Simulation summary

Q: What does transition-state theory with Eckart tunneling on ωB97M-V//ωB97X-D3(BJ) (ωB97X-V for some structures) give for WOF4 + Si2H6 → W(SiH3O)(SiH3)F4 (addition, gas phase) (remark: not checked against measurements; may be far slower at low pressure)?
A: The log10(k∞/k_coll) at 100 °C is -27.5, the log10(k∞/k_coll) at 200 °C is -22.7, the log10(k∞/k_coll) at 300 °C is -19.6 and the log10(k∞/k_coll) at 400 °C is -17.4.